Computed values

When ScV<sub>2</sub> (I4/mmm) is calculated with r2SCAN meta-GGA, the ⟨V<sub>Bader</sub>⟩(Sc) is 12.8 Å3 and the ⟨V<sub>Bader</sub>⟩(V) is 19.7 Å3.

We ran r2SCAN meta-GGA on Ca<sub>2</sub>Li<sub>2</sub>O<sub>13</sub>Si<sub>5</sub> (P-1) and found that its ⟨V<sub>Bader</sub>⟩(Li) is 3.3 Å3, its ⟨V<sub>Bader</sub>⟩(Ca) is 12.2 Å3, its ⟨V<sub>Bader</sub>⟩(Si) is 2.8 Å3 and its ⟨V<sub>Bader</sub>⟩(O) is 17.2 Å3.

We ran r2SCAN meta-GGA on GaLaMgPt<sub>2</sub> (I-4m2) and found that its ⟨V<sub>Bader</sub>⟩(La) is 21.4 Å3, its ⟨V<sub>Bader</sub>⟩(Mg) is 5.8 Å3, its ⟨V<sub>Bader</sub>⟩(Pt) is 28.6 Å3 and its ⟨V<sub>Bader</sub>⟩(Ga) is 17.1 Å3.

We ran r²SCAN+rVV10 on SrSbSe2F (P4/nmm) and found that its ⟨V<sub>Bader</sub>⟩(Sr) is 17.1 Å3, its ⟨V<sub>Bader</sub>⟩(Sb) is 23.6 Å3, its ⟨V<sub>Bader</sub>⟩(Se) is 32.5 Å3 and its ⟨V<sub>Bader</sub>⟩(F) is 13.6 Å3.

When ordered CaGa<sub>1.5</sub>Al<sub>0.5</sub> (Fmmm) is calculated with r2SCAN meta-GGA, the ⟨V<sub>Bader</sub>⟩(Ca) is 15.2 Å3, the ⟨V<sub>Bader</sub>⟩(Ga) is 30.2 Å3 and the ⟨V<sub>Bader</sub>⟩(Al) is 18.2 Å3.

When InRh<sub>2</sub>Te<sub>3</sub> (P-3m1) is calculated with r2SCAN meta-GGA, the ⟨V<sub>Bader</sub>⟩(In) is 21.9 Å3, the ⟨V<sub>Bader</sub>⟩(Rh) is 18.9 Å3 and the ⟨V<sub>Bader</sub>⟩(Te) is 28.0 Å3.

When F<sub>19</sub>MgO<sub>5</sub>V<sub>6</sub> (P1) is calculated with r²SCAN+U+rVV10, the ⟨V<sub>Bader</sub>⟩(Mg) is 4.5 Å3, the ⟨V<sub>Bader</sub>⟩(V) is 6.5 Å3, the ⟨V<sub>Bader</sub>⟩(O) is 14.0 Å3 and the ⟨V<sub>Bader</sub>⟩(F) is 13.6 Å3.

When B<sub>2</sub>F<sub>8</sub>Ra (C2/m) is calculated with r2SCAN meta-GGA, the ⟨V<sub>Bader</sub>⟩(Ra) is 26.6 Å3, the ⟨V<sub>Bader</sub>⟩(B) is 1.0 Å3 and the ⟨V<sub>Bader</sub>⟩(F) is 14.5 Å3.

We ran r2SCAN meta-GGA on La4Y5Sc2 (C2/m) and found that its ⟨V<sub>Bader</sub>⟩(La) is 35.8 Å3, its ⟨V<sub>Bader</sub>⟩(Y) is 30.9 Å3 and its ⟨V<sub>Bader</sub>⟩(Sc) is 35.7 Å3.

We ran r2SCAN meta-GGA on BiInPt<sub>2</sub> (P-6m2) and found that its ⟨V<sub>Bader</sub>⟩(Pt) is 22.8 Å3, its ⟨V<sub>Bader</sub>⟩(In) is 18.1 Å3 and its ⟨V<sub>Bader</sub>⟩(Bi) is 22.5 Å3.

When Ba4SbPO (I4mm) is calculated with r²SCAN+rVV10, the ⟨V<sub>Bader</sub>⟩(Ba) is 29.3 Å3, the ⟨V<sub>Bader</sub>⟩(Sb) is 58.2 Å3, the ⟨V<sub>Bader</sub>⟩(P) is 46.2 Å3 and the ⟨V<sub>Bader</sub>⟩(O) is 16.3 Å3.

We ran r²SCAN+rVV10 on C<sub>6</sub>H<sub>18</sub>AsCl<sub>2</sub>NSi<sub>2</sub> (P-1) and found that its ⟨V<sub>Bader</sub>⟩(N) is 16.8 Å3, its ⟨V<sub>Bader</sub>⟩(H) is 7.2 Å3, its ⟨V<sub>Bader</sub>⟩(Si) is 4.2 Å3, its ⟨V<sub>Bader</sub>⟩(C) is 14.2 Å3, its ⟨V<sub>Bader</sub>⟩(As) is 18.0 Å3 and its ⟨V<sub>Bader</sub>⟩(Cl) is 32.5 Å3.

We ran r2SCAN meta-GGA on CrFeGeRu (F-43m) and found that its ⟨V<sub>Bader</sub>⟩(Cr) is 9.5 Å3, its ⟨V<sub>Bader</sub>⟩(Fe) is 11.5 Å3, its ⟨V<sub>Bader</sub>⟩(Ru) is 16.0 Å3 and its ⟨V<sub>Bader</sub>⟩(Ge) is 12.8 Å3.

When Hf2TaC3 (Pnma) is calculated with r2SCAN meta-GGA, the ⟨V<sub>Bader</sub>⟩(Hf) is 10.8 Å3, the ⟨V<sub>Bader</sub>⟩(Ta) is 11.3 Å3 and the ⟨V<sub>Bader</sub>⟩(C) is 13.0 Å3.

When Ca6Zn2N (Fm-3m) is calculated with r2SCAN meta-GGA, the ⟨V<sub>Bader</sub>⟩(Ca) is 17.9 Å3, the ⟨V<sub>Bader</sub>⟩(Zn) is 54.7 Å3 and the ⟨V<sub>Bader</sub>⟩(N) is 19.6 Å3.

We ran r2SCAN meta-GGA on As<sub>4</sub>Ca<sub>2</sub>Co<sub>3</sub> (P-4m2) and found that its ⟨V<sub>Bader</sub>⟩(Ca) is 13.2 Å3, its ⟨V<sub>Bader</sub>⟩(Co) is 13.4 Å3 and its ⟨V<sub>Bader</sub>⟩(As) is 22.6 Å3.

When CuZn2MnSe4 (I-42m) is calculated with r2SCAN meta-GGA, the ⟨V<sub>Bader</sub>⟩(Cu) is 14.9 Å3, the ⟨V<sub>Bader</sub>⟩(Zn) is 14.6 Å3, the ⟨V<sub>Bader</sub>⟩(Mn) is 14.7 Å3 and the ⟨V<sub>Bader</sub>⟩(Se) is 30.3 Å3.

When C<sub>9</sub>H<sub>14</sub>Cl<sub>3</sub>HgN (Ama2) is calculated with r²SCAN+rVV10, the ⟨V<sub>Bader</sub>⟩(N) is 7.5 Å3, the ⟨V<sub>Bader</sub>⟩(H) is 6.4 Å3, the ⟨V<sub>Bader</sub>⟩(Hg) is 23.1 Å3, the ⟨V<sub>Bader</sub>⟩(C) is 10.7 Å3 and the ⟨V<sub>Bader</sub>⟩(Cl) is 32.4 Å3.

We ran r²SCAN+rVV10 on Ho<sub>2</sub>O<sub>13</sub>Te<sub>5</sub> (P-1) and found that its ⟨V<sub>Bader</sub>⟩(Ho) is 12.7 Å3, its ⟨V<sub>Bader</sub>⟩(Te) is 17.6 Å3 and its ⟨V<sub>Bader</sub>⟩(O) is 14.2 Å3.

When Ni2Au (Fd-3m) is calculated with r2SCAN meta-GGA, the ⟨V<sub>Bader</sub>⟩(Ni) is 10.4 Å3 and the ⟨V<sub>Bader</sub>⟩(Au) is 17.2 Å3.

We ran r2SCAN meta-GGA on CuMg<sub>3</sub>Si<sub>2</sub> (Pnma) and found that its ⟨V<sub>Bader</sub>⟩(Mg) is 6.8 Å3, its ⟨V<sub>Bader</sub>⟩(Cu) is 20.8 Å3 and its ⟨V<sub>Bader</sub>⟩(Si) is 34.0 Å3.

We ran r2SCAN meta-GGA on NPtRhSr<sub>2</sub> (P4/mmm) and found that its ⟨V<sub>Bader</sub>⟩(Sr) is 17.9 Å3, its ⟨V<sub>Bader</sub>⟩(Rh) is 23.2 Å3, its ⟨V<sub>Bader</sub>⟩(Pt) is 34.9 Å3 and its ⟨V<sub>Bader</sub>⟩(N) is 12.6 Å3.

We ran r²SCAN+rVV10 on CaCl<sub>2</sub> (Pbcn) and found that its ⟨V<sub>Bader</sub>⟩(Ca) is 13.2 Å3 and its ⟨V<sub>Bader</sub>⟩(Cl) is 34.0 Å3.

When Co<sub>2</sub>Nb<sub>2</sub>O<sub>7</sub> (C2/m) is calculated with r²SCAN+U, the ⟨V<sub>Bader</sub>⟩(Co) is 10.4 Å3, the ⟨V<sub>Bader</sub>⟩(Nb) is 10.3 Å3 and the ⟨V<sub>Bader</sub>⟩(O) is 15.1 Å3.

We ran r2SCAN meta-GGA on Cu<sub>3</sub>Sc<sub>3</sub>Zn<sub>8</sub> (Immm) and found that its ⟨V<sub>Bader</sub>⟩(Sc) is 11.9 Å3, its ⟨V<sub>Bader</sub>⟩(Cu) is 14.4 Å3 and its ⟨V<sub>Bader</sub>⟩(Zn) is 17.1 Å3.

We ran r2SCAN meta-GGA on La3Cu7Si4 (C2/m) and found that its ⟨V<sub>Bader</sub>⟩(La) is 20.3 Å3, its ⟨V<sub>Bader</sub>⟩(Cu) is 15.1 Å3 and its ⟨V<sub>Bader</sub>⟩(Si) is 19.0 Å3.

We ran r2SCAN meta-GGA on Co<sub>3</sub>CuNi<sub>3</sub> (P6<sub>3</sub>/m) and found that its ⟨V<sub>Bader</sub>⟩(Co) is 10.6 Å3, its ⟨V<sub>Bader</sub>⟩(Ni) is 10.9 Å3 and its ⟨V<sub>Bader</sub>⟩(Cu) is 10.7 Å3.

When IrRh (I4<sub>1</sub>/amd) is calculated with r2SCAN meta-GGA, the ⟨V<sub>Bader</sub>⟩(Rh) is 13.0 Å3 and the ⟨V<sub>Bader</sub>⟩(Ir) is 14.9 Å3.

When TaVCo2Sn2 (Pm) is calculated with r2SCAN meta-GGA, the ⟨V<sub>Bader</sub>⟩(Ta) is 15.7 Å3, the ⟨V<sub>Bader</sub>⟩(V) is 11.8 Å3, the ⟨V<sub>Bader</sub>⟩(Co) is 15.6 Å3 and the ⟨V<sub>Bader</sub>⟩(Sn) is 20.6 Å3.

When Pd8Cu2Te (C2/m) is calculated with r2SCAN meta-GGA, the ⟨V<sub>Bader</sub>⟩(Pd) is 15.5 Å3, the ⟨V<sub>Bader</sub>⟩(Cu) is 11.4 Å3 and the ⟨V<sub>Bader</sub>⟩(Te) is 17.8 Å3.

We ran r2SCAN meta-GGA on KH<sub>2</sub>C<sub>10</sub>O<sub>8</sub>S<sub>4</sub> (P-1) and found that its ⟨V<sub>Bader</sub>⟩(K) is 20.7 Å3, its ⟨V<sub>Bader</sub>⟩(H) is 1.2 Å3, its ⟨V<sub>Bader</sub>⟩(C) is 8.0 Å3, its ⟨V<sub>Bader</sub>⟩(O) is 18.0 Å3 and its ⟨V<sub>Bader</sub>⟩(S) is 22.3 Å3.

We ran r2SCAN meta-GGA on Ac2Sn2O7 (Fd-3m) and found that its ⟨V<sub>Bader</sub>⟩(Ac) is 20.9 Å3, its ⟨V<sub>Bader</sub>⟩(Sn) is 10.5 Å3 and its ⟨V<sub>Bader</sub>⟩(O) is 14.4 Å3.